DFT results

ZnBeGeSiN4 [I-4]; r2SCAN meta-GGA; total magnetic moment per atom: 0.00 μ_B/atom